First-principles data

[HSE06 + transition-state theory with a kT/h prefactor] oxygen atom at a regular site near the amorphous HfO2/amorphous InGaZnO4 interface, 0.7 Å into the amorphous HfO2 from interface 2, total charge +1, reaction: O-H → H on another O, sought towards the channel's middle (remark: one path at one site in one model; not checked against measurements): log10 k_r (s⁻¹, ZPE-corrected, T = 125 °C) = 6.3, log10 k_r (s⁻¹, ZPE-corrected, T = 400 °C) = 9.2
[r2SCAN+rVV10 + transition-state theory with a kT/h prefactor] SiO2 on fully strained Si0.75Ge0.25(110) (a_∥ = a_Si), Si dangling bond (backed by three Si, a centre of the Pb family) near the interface, 0.9 Å into the Si0.75Ge0.25 from interface 1, total charge 0, reaction: Si• + H2 → Si-H + H (remark: one path at one site in one model; the released atom ends up bonded, not free; the products have a lower arrangement; the same calculation in HSE06 missed its lab check): log10 k_r (s⁻¹, ZPE-corrected, T = 125 °C) = 6.8, log10 k_r (s⁻¹, ZPE-corrected, T = 400 °C) = 9.5
[HISS + transition-state theory with a kT/h prefactor] near-interface Si dangling bond (back bonds: 2 Si, 1 O) in a HfO2/SiO2/Si(001) stack, 0.5 Å into the Si from interface 4, the lower (001) face of Si against SiO2, total charge 0, reaction: Si• + H2O → Si-OH + H (remark: one path at one site in one model; the released atom ends up bonded, not free; not checked against measurements): log10 k_r (s⁻¹, ZPE-corrected, T = 125 °C) = -8.1, log10 k_r (s⁻¹, ZPE-corrected, T = 400 °C) = 0.7
[HISS + transition-state theory with a kT/h prefactor] Ga dangling bond with two As and one O back-bond near the Al2O3/Ga-terminated GaAs(001) interface, 0.5 Å into the GaAs from interface 2, the lower cation-terminated (001) face of GaAs against Al2O3, total charge +1, reaction: Ga-H + H in a bond of the channel → bare Ga + H2 (remark: one path at one site in one model; the bonds that change differ from those named; not checked against measurements): log10 k_r (s⁻¹, ZPE-corrected, T = 125 °C) = -2.2, log10 k_r (s⁻¹, ZPE-corrected, T = 400 °C) = 4.2
[HISS + transition-state theory with a kT/h prefactor] threefold-coordinated Si atom bonded to two N and one O, close to the Si2N2O/Si(001) interface, 3.4 Å into the amorphous Si2N2O from interface 2, total charge +1, reaction: Si-H + H on an anion → bare Si + H2 (remark: one path at one site in one model; the bonds that change differ from those named; not checked against measurements): log10 k_r (s⁻¹, ZPE-corrected, T = 125 °C) = 1.0, log10 k_r (s⁻¹, ZPE-corrected, T = 400 °C) = 6.1
[HISS + transition-state theory with a kT/h prefactor] N vacancy near the interface of Si3N4 on the polar faces of GaN, 0.8 Å into the GaN from interface 2, the N face, (000-1), of GaN against Si3N4, total charge +1, reaction: the N vacancy + H2 → 2 H on its cations (remark: one path at one site in one model; the H2 is bound to the site; not checked against measurements): log10 k_r (s⁻¹, ZPE-corrected, T = 125 °C) = -6.1, log10 k_r (s⁻¹, ZPE-corrected, T = 400 °C) = 1.9
[HSE06 + transition-state theory with a kT/h prefactor] non-defect Hf-O bond near the interface of a-InGa3Zn2O8 covered by a-HfO2, 3.0 Å into the amorphous HfO2 from interface 1, total charge 0, reaction: Hf-O + H2 → Hf-H + H-O (remark: one path at one site in one model; the products have a lower arrangement; not checked against measurements): log10 k_r (s⁻¹, ZPE-corrected, T = 125 °C) = 10.4, log10 k_r (s⁻¹, ZPE-corrected, T = 400 °C) = 11.7
[r2SCAN + transition-state theory with a kT/h prefactor] a regular O atom near the interface of amorphous Al2O3 on amorphous InGaZnO4, 2.0 Å into the amorphous Al2O3 from interface 1, total charge +1, reaction: O-H → H on another O, sought towards the channel's middle (remark: one path at one site in one model; not checked against measurements): log10 k_r (s⁻¹, ZPE-corrected, T = 125 °C) = 9.7, log10 k_r (s⁻¹, ZPE-corrected, T = 400 °C) = 11.3
[HSE06 + transition-state theory with a kT/h prefactor] a regular O atom near the interface of amorphous SiO2 on amorphous InGaZnO4, 6.4 Å into the amorphous InGaZnO4 from interface 1, total charge +1, reaction: O-H → H on another O, sought towards the channel's middle (remark: one path at one site in one model; not checked against measurements): log10 k_r (s⁻¹, ZPE-corrected, T = 125 °C) = 10.8, log10 k_r (s⁻¹, ZPE-corrected, T = 400 °C) = 11.9
[RPBE + transition-state theory with a kT/h prefactor] three-coordinated Si defect (2 × Si, 1 × O neighbors) near the interface of Si(001) with HfO2, 0.6 Å into the Si from interface 2, the lower (001) face of Si against HfO2, total charge 0, reaction: Si• + NH3 → Si-NH2 + H (remark: one path at one site in one model; the bonds that change differ from those named; the released atom ends up bonded, not free; not checked against measurements): log10 k_r (s⁻¹, ZPE-corrected, T = 125 °C) = 9.3, log10 k_r (s⁻¹, ZPE-corrected, T = 400 °C) = 11.0
[r2SCAN+rVV10 + transition-state theory with a kT/h prefactor] near-interfacial V_O in an amorphous Al2O3/InGa3Zn2O8 bilayer, both layers amorphous, 0.8 Å into the amorphous InGa3Zn2O8 from interface 2, total charge 0, reaction: the O vacancy + H2 → 2 H on its cations (remark: one path at one site in one model; not checked against measurements): log10 k_r (s⁻¹, ZPE-corrected, T = 125 °C) = -3.8, log10 k_r (s⁻¹, ZPE-corrected, T = 400 °C) = 3.3
[RPBE + transition-state theory with a kT/h prefactor] AsGaIn≡As• centre near the interface of Al2O3 on As-terminated In0.5Ga0.5As(001), 1.3 Å into the In0.5Ga0.5As from interface 1, the upper As-terminated (001) face of In0.5Ga0.5As against Al2O3, total charge 0, reaction: As-H + HF → As-F + H2 (remark: one path at one site in one model; an end point may not be fully relaxed; more than one step, with one saddle converged; not checked against measurements): log10 k_r (s⁻¹, ZPE-corrected, T = 125 °C) = 0.0, log10 k_r (s⁻¹, ZPE-corrected, T = 400 °C) = 5.5